Computed values

- rhombohedral Sn3PtS8 (No. 166): PBEsol computed minimum direct energy gap 0.974 eV